compound  symmetry  case  method  minimum B-Ru distance [Å]  distance from B to the nearest ideal Ru lattice site (vacant) [Å]
Ru  P63/mmc  B trapped at a vacancy, B next to 8 Ru  r2SCAN meta-GGA  2.20  0.64